Relaxed structures from a DFT study of an O vacancy near the interface of SiO2 on Si(001) (model 2)

They can include metastable forms and reference structures, such as a clean host or a free molecule. Learned potentials proposed many of the starting structures, and made any amorphous part.

A reaction's end (H8O83SSi167), relaxed in r2SCAN:
259
Lattice="12.1738 0 0 0 12.1738 0 0.0833 -0.0539 29.9199" pbc="T T T"
H 12.113 8.192 0.053
Si 9.057 6.961 0.2
Si 7.018 10.757 0.543
Si 4.098 5.257 0.657
O 7.841 7.943 0.66
Si 0.925 0.419 0.81
O 8.593 5.583 0.912
O 3.845 6.807 1.05
H 3.514 1.245 1.109
Si 10.047 3.021 1.085
Si 11.151 7.768 1.086
O 2.032 11.433 1.14
Si 4.9 1.771 1.213
Si 0.011 4.109 1.218
Si 10.898 11.655 1.254
Si 7.304 8.851 1.939
O 2.972 9.111 1.88
Si 6.132 0.066 2.212
Si 8.719 4.605 2.223
Si 1.118 2.346 2.293
Si 4.724 3.771 2.364
Si 3.525 7.66 2.407
Si 9.903 1.162 2.474
Si 12.039 6.081 2.46
Si 10.978 9.667 2.462
Si 2.499 10.575 2.452
Si 6.723 4.29 3.531
Si 5.571 8.012 3.503
Si 7.912 0.678 3.634
Si 9.016 9.204 3.62
Si 4.337 11.51 3.614
Si 2.941 3.02 3.674
Si 1.78 6.69 3.699
Si 10.254 5.477 3.815
Si 0.62 10.237 3.825
Si 11.626 1.829 3.868
Si 6.112 6.142 4.897
Si 3.658 1.179 4.973
Si 7.288 2.495 4.989
Si 2.374 4.853 5.046
Si 9.62 7.366 5.043
Si 4.921 9.726 5.014
Si 8.471 11.01 5.017
Si 0.026 12.123 5.121
Si 10.95 3.674 5.152
Si 1.204 8.444 5.165
Si 4.271 5.494 6.307
Si 1.868 0.584 6.41
Si 5.465 1.847 6.351
Si 9.089 3.057 6.425
Si 7.838 6.724 6.408
Si 11.482 7.905 6.43
Si 3.084 9.108 6.401
Si 6.682 10.377 6.406
Si 10.315 11.561 6.401
Si 0.596 4.291 6.479
Si 6.07 0.029 7.742
Si 4.859 3.676 7.721
Si 3.658 7.285 7.744
Si 9.72 1.218 7.759
Si 1.228 2.421 7.766
Si 8.476 4.894 7.771
Si 12.121 6.107 7.816
Si 7.26 8.552 7.776
Si 10.916 9.748 7.776
Si 2.453 10.939 7.762
Si 7.902 0.608 9.105
Si 11.565 1.809 9.117
Si 3.039 3.061 9.119
Si 6.661 4.271 9.134
Si 1.809 6.734 9.123
Si 5.439 7.931 9.133
Si 9.093 9.147 9.13
Si 0.597 10.353 9.11
Si 4.25 11.595 9.113
Si 10.299 5.481 9.157
Si 12.18 -0.012 10.5
Si 3.638 1.227 10.495
Si 7.276 2.409 10.467
Si 10.93 3.627 10.477
Si 2.412 4.896 10.466
Si 6.063 6.117 10.494
Si 9.701 7.336 10.49
Si 1.192 8.554 10.505
Si 4.817 9.773 10.472
Si 8.515 10.982 10.493
Si 9.104 2.982 11.822
Si 0.58 4.284 11.817
Si 4.229 5.506 11.84
Si 6.647 10.4 11.788
Si 1.827 0.595 11.884
Si 5.466 1.812 11.856
Si 7.888 6.746 11.853
Si 11.514 7.953 11.857
Si 3.002 9.2 11.873
Si 10.362 11.553 11.876
Si 8.489 4.841 13.105
Si 9.74 1.187 13.242
Si 1.234 2.473 13.164
Si 4.888 3.669 13.174
Si 12.078 6.099 13.168
Si 3.598 7.348 13.177
Si 7.265 8.637 13.159
Si 6.022 12.14 13.235
Si 10.95 9.749 13.303
Si 2.403 10.969 13.348
Si 11.608 1.896 14.539
Si 3.087 3.037 14.513
Si 6.719 4.29 14.525
Si 10.231 5.461 14.514
Si 1.718 6.762 14.475
Si 5.456 7.98 14.486
Si 7.869 0.53 14.558
Si 9.033 9.25 14.602
Si 4.263 11.522 14.727
Si 0.568 10.362 14.76
Si 2.545 4.972 15.709
Si 9.252 7.236 15.747
Si 7.431 2.448 15.796
Si 6.28 6.23 15.796
Si 11.014 3.717 15.943
Si 12.154 0.151 16.008
Si 3.703 1.28 15.981
Si 1.081 8.411 16.072
Si 4.813 9.587 16.096
Si 8.459 11.011 16.133
O 7.777 6.742 16.405
H 11.652 5.988 16.729
Si 11.246 7.381 17.011
Si 4.197 6.032 17.051
Si 10.098 0.279 17.226
Si 5.641 2.019 17.189
Si 9.342 2.596 17.188
Si 0.839 4.271 17.152
Si 3.184 8.244 17.323
Si 1.879 0.648 17.353
Si 6.692 10.005 17.509
O 5.53 3.454 17.961
H 2.276 11.558 18.034
O 6.058 0.943 18.332
Si 1.697 2.655 18.557
O 10.928 7.479 18.618
O 9.011 3.289 18.659
Si 4.349 4.327 18.663
S 1.186 5.761 18.726
O 10.397 10.009 18.842
O 3.184 3.223 18.946
O 3.061 8.58 18.932
Si 6.021 11.653 19.006
Si 10.631 11.551 19.299
O 6.277 7.062 19.445
Si 7.086 8.494 19.397
H 0.205 5.446 19.589
Si 10.228 8.576 19.559
O 4.54 11.427 19.63
O 8.662 8.236 19.743
O 12.167 11.763 19.818
O 0.786 2.719 19.904
O 4.873 4.887 20.088
O 7.092 11.63 20.227
Si 8.979 3.095 20.267
Si 3.007 8.336 20.536
H 6.506 9.239 20.538
Si 5.409 6.315 20.619
O 9.693 11.882 20.586
O 8.09 1.814 20.657
O 10.488 2.819 20.766
O 2.373 0.026 20.879
O 11.049 8.664 20.939
Si 8.232 0.252 21.037
O 8.346 4.375 21.037
O 4.124 7.243 20.995
O 1.507 7.941 21.005
Si 3.712 11.283 21.006
Si 12.024 2.667 21.208
Si 0.79 12.077 21.204
O 3.339 9.737 21.257
Si 0.062 7.904 21.732
O 11.763 6.355 21.772
O 0.173 1.235 21.89
O 6.376 5.944 21.875
O 0.643 10.874 22.247
O 4.633 11.742 22.245
O 0.152 3.83 22.271
Si 7.374 4.73 22.3
H 8.072 0.043 22.476
O 6.575 3.38 22.732
Si 12.029 5.265 22.929
O 0.086 8.584 23.212
O 8.234 5.185 23.602
Si 12.213 10.172 23.556
O 1.158 5.772 23.716
Si 4.613 0.017 23.791
O 4.946 1.59 23.807
O 10.712 10.741 23.78
O 10.81 5.285 23.971
Si 6.123 2.638 24.1
O 3.142 11.893 24.399
Si 9.438 4.773 24.611
O 9.58 3.16 24.731
O 5.715 11.421 24.671
O 7.353 1.841 24.808
O 8.211 10.64 24.781
O 5.583 6.375 24.938
O 0.964 10.482 24.856
O 3.243 5.179 25.007
O 6.317 8.894 24.953
Si 9.735 11.088 25.024
O 5.541 3.764 25.092
O 9.683 0.529 25.236
Si 1.662 5.388 25.188
Si 8.849 1.905 25.438
Si 6.734 10.398 25.367
Si 4.754 5.101 25.492
Si 2.385 10.966 25.478
O 0.97 3.97 25.606
Si 6.045 7.608 25.874
O 3.309 9.697 25.875
O 9.226 5.449 26.072
O 1.302 6.611 26.195
O 10.318 10.166 26.215
O 2.911 2.458 26.569
O 7.387 7.235 26.692
O 0.448 1.55 26.811
Si 1.371 2.906 26.77
O 4.87 7.917 26.941
O 2.146 11.75 26.869
O 8.761 2.23 27.016
O 6.687 10.532 26.999
O 4.741 5.174 27.109
H 3.617 2.658 27.193
Si 8.287 6.023 27.262
Si 3.733 9 27.285
O 12.023 8.496 27.488
Si 1.099 7.427 27.583
Si 11.13 9.867 27.568
Si 0.902 0.226 27.664
O 7.313 4.816 27.759
O 12.007 11.204 27.849
O 2.43 8.295 27.93
O 5.433 2.927 28.076
O 1.122 3.692 28.145
Si 5.776 4.519 28.148
O 5.504 0.302 28.258
O 4.41 10.068 28.311
Si 5.83 10.874 28.362
O 9.278 0.154 28.488
Si 8.871 1.723 28.531
O 9.149 6.606 28.51
O 0.916 6.28 28.73
O 10.001 9.787 28.755
Si 5.86 1.682 29.038
O 1.272 0.743 29.158
O 7.454 1.825 29.297
Si 1.303 4.788 29.296
O 9.872 2.655 29.392
O 5.487 5.139 29.605
Si 9.387 11.095 29.577
O 2.878 4.72 29.738

A reaction's end (H8O83SSi167), relaxed in r2SCAN:
259
Lattice="12.1738 0 0 0 12.1738 0 0.0833 -0.0539 29.9199" pbc="T T T"
H 12.113 8.196 0.052
Si 9.056 6.96 0.205
Si 7.017 10.758 0.541
Si 4.093 5.254 0.681
O 7.843 7.948 0.657
Si 0.933 0.42 0.808
O 8.591 5.589 0.93
H 3.517 1.238 1.133
Si 10.045 3.019 1.078
O 3.851 6.809 1.059
Si 11.155 7.766 1.085
O 2.04 11.432 1.136
Si 4.902 1.767 1.225
Si 0.01 4.102 1.218
Si 10.904 11.655 1.246
Si 7.309 8.854 1.938
O 2.98 9.113 1.881
Si 6.141 0.064 2.214
Si 8.725 4.601 2.23
Si 1.127 2.343 2.292
Si 4.729 3.765 2.377
Si 3.531 7.663 2.413
Si 2.507 10.577 2.45
Si 9.914 1.161 2.47
Si 12.047 6.079 2.456
Si 10.986 9.669 2.457
Si 6.732 4.286 3.534
Si 5.58 8.014 3.502
Si 7.926 0.675 3.631
Si 9.026 9.204 3.615
Si 4.346 11.508 3.612
Si 2.947 3.014 3.681
Si 1.786 6.69 3.7
Si 10.267 5.472 3.815
Si 0.628 10.237 3.82
Si 11.639 1.824 3.866
Si 6.126 6.143 4.893
Si 3.672 1.175 4.974
Si 7.306 2.492 4.985
Si 2.386 4.853 5.045
Si 9.635 7.366 5.037
Si 4.933 9.728 5.013
Si 8.488 11.01 5.013
Si 10.97 3.669 5.149
Si 0.043 12.12 5.122
Si 1.215 8.447 5.163
Si 5.484 1.846 6.343
Si 4.286 5.495 6.301
Si 1.888 0.576 6.414
Si 9.111 3.05 6.418
Si 7.855 6.724 6.399
Si 11.495 7.907 6.428
Si 3.096 9.112 6.398
Si 6.699 10.378 6.399
Si 10.331 11.557 6.399
Si 0.613 4.286 6.479
Si 6.091 0.031 7.734
Si 4.88 3.676 7.707
Si 3.677 7.289 7.735
Si 9.737 1.212 7.756
Si 1.247 2.415 7.763
Si 8.503 4.892 7.754
Si 12.141 6.107 7.808
Si 7.283 8.554 7.763
Si 10.936 9.749 7.779
Si 2.479 10.937 7.774
Si 7.919 0.602 9.104
Si 11.584 1.798 9.112
Si 3.065 3.057 9.105
Si 6.69 4.266 9.109
Si 10.319 5.482 9.146
Si 1.831 6.735 9.11
Si 5.464 7.938 9.115
Si 9.11 9.148 9.127
Si 0.618 10.352 9.117
Si 4.288 11.598 9.119
Si 2.442 4.895 10.441
Si 12.195 -0.015 10.512
Si 3.658 1.231 10.495
Si 7.285 2.408 10.454
Si 10.946 3.621 10.455
Si 6.107 6.12 10.451
Si 9.733 7.34 10.483
Si 1.227 8.551 10.503
Si 4.877 9.778 10.475
Si 8.534 10.978 10.497
Si 9.115 2.977 11.796
Si 0.604 4.277 11.777
Si 4.283 5.505 11.784
Si 7.913 6.75 11.831
Si 3.053 9.215 11.847
Si 6.699 10.386 11.835
Si 1.847 0.602 11.886
Si 5.48 1.818 11.861
Si 11.548 7.957 11.856
Si 10.371 11.542 11.886
Si 8.497 4.84 13.063
Si 12.128 6.084 13.133
Si 3.715 7.36 13.1
Si 9.721 1.185 13.225
Si 1.233 2.486 13.154
Si 4.899 3.694 13.162
Si 7.373 8.617 13.205
Si 6.024 12.145 13.248
Si 10.997 9.749 13.323
Si 2.435 10.966 13.336
Si 1.836 6.774 14.332
Si 10.258 5.41 14.448
Si 11.583 1.888 14.504
Si 3.081 3.087 14.493
Si 6.745 4.291 14.507
Si 5.538 7.974 14.483
Si 7.862 0.525 14.57
Si 9.161 9.164 14.696
Si 4.259 11.53 14.744
Si 0.622 10.371 14.767
Si 2.524 5.031 15.678
Si 7.364 2.445 15.814
Si 6.389 6.228 15.798
Si 3.651 1.325 15.949
Si 10.933 3.675 15.903
Si 9.454 7.102 15.852
Si 1.19 8.351 15.949
Si 12.174 0.19 15.995
Si 4.873 9.584 16.08
Si 8.498 10.985 16.116
O 7.907 6.671 16.425
Si 0.524 4.854 16.958
Si 4.244 6.074 16.988
Si 11.627 7.072 17.053
Si 10.115 0.262 17.175
Si 5.546 1.999 17.19
Si 9.256 2.485 17.216
Si 1.743 1.138 17.315
Si 3.233 8.253 17.263
Si 6.765 9.968 17.493
O 5.246 3.327 18.078
O 6.046 0.876 18.253
H 2.115 0.15 18.358
Si 1.385 3.275 18.466
O 11.597 7.799 18.532
Si 4.27 4.474 18.668
O 8.78 2.817 18.774
O 10.397 10.106 18.808
O 3.015 8.573 18.87
O 2.833 3.794 19.029
H 10.962 4.346 18.986
S 10.056 5.332 19.015
Si 6.027 11.605 18.966
O 9.01 7.979 19.277
Si 7.418 8.426 19.285
Si 10.628 11.637 19.288
Si 10.505 8.619 19.381
O 6.438 7.119 19.456
O 4.543 11.383 19.592
O 0.428 3.051 19.767
O 12.16 11.835 19.82
O 4.941 4.992 20.046
H 10.709 5.926 20.027
O 7.078 11.592 20.194
Si 8.802 2.936 20.398
Si 3.017 8.36 20.477
H 7.231 9.19 20.536
Si 5.496 6.406 20.592
O 9.672 11.943 20.564
O 2.405 0.074 20.846
O 10.311 2.731 20.94
O 4.213 7.351 20.916
O 11.122 8.722 20.866
O 7.947 1.715 21.022
O 1.554 7.867 20.973
Si 3.714 11.295 20.972
Si 8.187 0.124 21.117
O 8.136 4.263 21.051
Si 0.822 -0.001 21.173
Si 11.892 2.776 21.19
O 3.267 9.768 21.211
Si 0.108 7.952 21.697
O 0.288 1.392 21.782
O 11.723 6.437 21.805
O 6.382 6.029 21.901
O 4.64 11.727 22.22
O 12.207 3.911 22.273
Si 7.268 4.736 22.337
O 0.637 11.029 22.274
H 8.061 11.835 22.496
O 6.365 3.478 22.806
Si 11.972 5.337 22.958
O 0.151 8.672 23.15
Si 12.217 10.245 23.538
O 8.199 5.148 23.604
O 1.123 5.799 23.731
Si 4.608 -0.016 23.775
O 4.912 1.558 23.833
O 10.693 10.749 23.768
O 10.759 5.363 24.004
Si 6.043 2.645 24.15
O 3.139 11.849 24.375
Si 9.405 4.776 24.622
O 5.719 11.386 24.643
O 9.591 3.168 24.739
O 7.337 1.882 24.779
O 8.207 10.595 24.796
O 0.936 10.519 24.867
O 3.211 5.198 25.028
O 5.584 6.322 24.982
O 6.297 8.86 24.955
Si 9.72 11.087 25.019
O 9.64 0.529 25.214
O 5.454 3.703 25.21
Si 1.628 5.402 25.2
Si 8.828 1.917 25.424
Si 6.722 10.364 25.364
Si 4.708 5.081 25.549
Si 2.37 10.968 25.481
O 0.932 3.983 25.61
Si 6.024 7.585 25.892
O 3.272 9.688 25.891
O 9.176 5.441 26.082
O 1.272 6.622 26.208
O 10.33 10.188 26.213
O 2.889 2.47 26.527
O 7.361 7.242 26.73
O 0.429 1.558 26.819
Si 1.353 2.914 26.763
O 4.836 7.906 26.939
O 2.149 11.777 26.861
O 8.737 2.227 27.006
O 6.662 10.517 26.993
H 3.597 2.625 27.162
O 4.683 5.182 27.165
Si 8.255 6.017 27.282
Si 3.71 8.994 27.297
O 12.009 8.501 27.499
Si 1.08 7.429 27.602
Si 11.129 9.878 27.571
Si 0.902 0.235 27.665
O 7.275 4.812 27.768
O 12.018 11.205 27.86
O 2.413 8.292 27.955
O 5.4 2.921 28.095
O 1.141 3.694 28.145
Si 5.742 4.512 28.174
O 5.494 0.294 28.259
O 4.397 10.06 28.318
Si 5.817 10.866 28.362
O 9.274 0.161 28.485
Si 8.857 1.727 28.524
O 9.138 6.588 28.52
O 0.901 6.275 28.741
O 9.993 9.796 28.749
Si 5.845 1.674 29.044
O 1.282 0.751 29.157
O 7.44 1.823 29.291
Si 1.301 4.785 29.304
O 9.857 2.661 29.385
O 5.487 5.125 29.638
Si 9.383 11.103 29.575
O 2.871 4.724 29.762

A reaction's end (H8O83SSi167), relaxed in r2SCAN:
259
Lattice="12.1738 0 0 0 12.1738 0 0.0833 -0.0539 29.9199" pbc="T T T"
H 12.124 8.177 0.053
Si 9.075 6.941 0.203
Si 7.028 10.738 0.53
Si 4.116 5.232 0.664
O 7.855 7.923 0.651
Si 0.939 0.395 0.806
O 8.61 5.566 0.92
O 3.861 6.783 1.049
H 3.528 1.219 1.107
Si 10.069 2.999 1.077
Si 11.169 7.745 1.088
O 2.048 11.408 1.131
Si 4.913 1.748 1.212
Si 0.034 4.085 1.21
Si 10.912 11.63 1.244
Si 7.318 8.829 1.929
O 2.991 9.084 1.875
Si 6.148 0.041 2.203
Si 8.739 4.577 2.22
Si 1.139 2.32 2.289
Si 4.74 3.743 2.367
Si 3.543 7.634 2.406
Si 2.517 10.548 2.442
Si 9.924 1.137 2.466
Si 12.059 6.054 2.456
Si 10.994 9.644 2.457
Si 6.745 4.256 3.527
Si 5.592 7.98 3.497
Si 7.933 0.645 3.624
Si 9.033 9.171 3.611
Si 4.356 11.478 3.606
Si 2.961 2.985 3.674
Si 1.801 6.657 3.697
Si 10.278 5.441 3.812
Si 0.641 10.204 3.816
Si 11.649 1.795 3.862
Si 6.134 6.107 4.892
Si 3.682 1.143 4.968
Si 7.313 2.459 4.982
Si 2.396 4.818 5.045
Si 9.641 7.331 5.035
Si 4.942 9.693 5.007
Si 8.493 10.976 5.007
Si 10.976 3.637 5.148
Si 0.054 12.088 5.112
Si 1.224 8.41 5.159
Si 5.493 1.806 6.343
Si 4.296 5.453 6.304
Si 1.896 0.541 6.406
Si 9.117 3.013 6.416
Si 7.862 6.685 6.4
Si 11.504 7.864 6.423
Si 3.107 9.068 6.394
Si 6.707 10.338 6.397
Si 10.343 11.515 6.385
Si 0.622 4.248 6.478
Si 6.099 -0.012 7.733
Si 9.752 1.167 7.742
Si 4.887 3.63 7.714
Si 3.684 7.245 7.74
Si 1.256 2.375 7.762
Si 8.505 4.852 7.758
Si 12.147 6.065 7.81
Si 7.286 8.512 7.766
Si 10.94 9.705 7.769
Si 2.48 10.894 7.759
Si 7.942 0.551 9.089
Si 11.591 1.751 9.107
Si 3.071 3.005 9.115
Si 6.695 4.221 9.12
Si 10.326 5.434 9.149
Si 1.837 6.686 9.116
Si 5.47 7.89 9.127
Si 9.118 9.101 9.124
Si 0.621 10.304 9.103
Si 4.285 11.547 9.105
Si 7.323 2.353 10.44
Si 3.664 1.165 10.493
Si 10.954 3.569 10.457
Si 2.446 4.844 10.453
Si 6.103 6.07 10.475
Si 9.733 7.29 10.483
Si 1.222 8.507 10.498
Si 4.859 9.733 10.473
Si 8.541 10.929 10.494
Si 12.199 12.105 10.498
Si 5.522 1.737 11.818
Si 9.135 2.929 11.814
Si 0.61 4.212 11.787
Si 4.274 5.453 11.817
Si 7.922 6.696 11.845
Si 6.685 10.348 11.811
Si 1.847 0.52 11.883
Si 11.548 7.905 11.852
Si 3.038 9.158 11.858
Si 10.381 11.496 11.882
Si 1.255 2.404 13.145
Si 4.962 3.597 13.109
Si 8.528 4.794 13.094
Si 12.121 6.029 13.128
Si 3.66 7.31 13.142
Si 9.75 1.132 13.243
Si 7.313 8.575 13.175
Si 10.978 9.692 13.315
Si 6.045 12.094 13.251
Si 2.413 10.891 13.366
Si 3.169 2.937 14.415
Si 1.792 6.66 14.397
Si 11.625 1.822 14.528
Si 6.754 4.236 14.502
Si 10.288 5.398 14.489
Si 5.496 7.932 14.492
Si 7.882 0.497 14.589
Si 9.082 9.173 14.634
Si 4.269 11.468 14.736
Si 0.581 10.257 14.805
Si 2.691 4.87 15.569
Si 7.447 2.433 15.83
Si 6.32 6.166 15.787
Si 9.317 7.125 15.762
Si 11.039 3.661 15.906
Si 12.169 0.094 16.035
Si 3.704 1.243 15.967
Si 1.092 8.204 16.044
Si 4.829 9.541 16.095
Si 8.475 10.954 16.146
O 7.827 6.646 16.39
Si 0.893 4.346 16.908
Si 4.228 5.974 17.015
Si 5.615 2 17.183
Si 9.374 2.556 17.227
Si 11.155 7.537 17.186
Si 10.119 0.199 17.258
Si 3.198 8.159 17.274
Si 1.85 0.773 17.372
Si 6.7 9.985 17.531
H 0.967 5.638 17.637
O 5.372 3.35 18.061
O 10.918 8.896 18.088
H 2.25 11.752 18.16
O 6.093 0.893 18.261
Si 1.559 2.854 18.521
S 10.808 5.953 18.637
O 9.019 3.236 18.695
Si 4.288 4.361 18.716
O 3.043 8.5 18.877
Si 6.067 11.657 19.034
O 2.968 3.478 19.088
H 11.967 5.993 19.313
Si 7.161 8.452 19.345
O 6.237 7.101 19.453
O 8.732 8.012 19.459
Si 10.11 8.861 19.501
Si 10.448 11.763 19.488
O 4.571 11.44 19.635
O 0.47 2.914 19.734
O 9.644 10.378 19.703
O 12.038 11.712 19.877
O 4.868 4.942 20.111
Si 8.867 3.261 20.311
O 7.134 11.782 20.255
Si 2.976 8.339 20.487
O 9.696 0.473 20.616
Si 5.389 6.375 20.648
H 6.805 9.241 20.55
O 7.812 2.112 20.748
O 11.127 8.568 20.698
O 2.331 0.083 20.778
O 1.504 7.844 20.927
O 10.332 3.079 20.978
O 8.217 4.594 20.974
O 4.113 7.309 21.012
Si 3.654 11.315 20.956
Si 8.136 0.567 21.08
Si 0.756 -0.02 21.171
Si 11.908 2.805 21.169
O 3.212 9.779 21.159
Si 12.227 7.889 21.641
O 0.149 1.356 21.757
O 11.723 6.37 21.803
O 6.308 6.06 21.948
O 4.541 11.731 22.23
O 0.235 3.882 22.25
Si 7.336 4.854 22.324
O 0.684 11.035 22.307
H 8.009 0.261 22.507
O 6.555 3.506 22.796
Si 12.05 5.287 22.942
O 0.07 8.664 23.07
Si 12.224 10.22 23.528
O 8.272 5.271 23.587
O 4.966 1.591 23.742
O 1.171 5.819 23.727
Si 4.596 0.025 23.77
O 10.716 10.767 23.768
O 10.847 5.258 24.002
Si 6.104 2.666 24.105
O 3.141 11.923 24.426
Si 9.443 4.794 24.605
O 5.713 11.407 24.614
O 9.538 3.178 24.718
O 7.328 1.855 24.811
O 0.975 10.446 24.846
O 8.211 10.638 24.754
O 6.325 8.88 24.938
O 3.251 5.231 25.029
O 5.635 6.34 24.97
Si 9.73 11.1 25.01
O 5.477 3.725 25.142
O 9.662 0.54 25.224
Si 1.665 5.409 25.194
Si 6.73 10.395 25.332
Si 8.827 1.917 25.431
Si 4.753 5.101 25.525
Si 2.386 10.961 25.476
O 0.997 3.972 25.591
Si 6.067 7.605 25.879
O 3.326 9.701 25.864
O 9.232 5.464 26.069
O 1.282 6.614 26.209
O 10.32 10.175 26.198
O 2.919 2.431 26.575
O 7.408 7.261 26.715
O 0.457 1.555 26.808
Si 1.387 2.908 26.759
O 4.875 7.913 26.928
O 2.132 11.729 26.872
O 8.759 2.229 27.014
O 6.679 10.539 26.964
O 4.731 5.176 27.142
H 3.639 2.679 27.165
Si 8.298 6.031 27.264
Si 3.743 9 27.274
O 12.027 8.505 27.495
Si 1.102 7.434 27.595
Si 11.126 9.872 27.556
Si 0.899 0.226 27.661
O 7.315 4.826 27.747
O 11.989 11.216 27.846
O 2.438 8.303 27.923
O 5.448 2.924 28.078
O 1.137 3.706 28.127
Si 5.787 4.515 28.158
O 5.524 0.299 28.252
O 4.422 10.066 28.302
Si 5.842 10.87 28.342
O 9.275 0.146 28.484
Si 8.878 1.717 28.526
O 9.172 6.587 28.515
O 0.942 6.286 28.746
O 9.994 9.779 28.738
Si 5.873 1.677 29.037
O 1.278 0.734 29.157
O 7.466 1.826 29.302
Si 1.325 4.785 29.293
O 9.892 2.638 29.384
O 5.515 5.117 29.625
Si 9.39 11.084 29.569
O 2.899 4.699 29.736
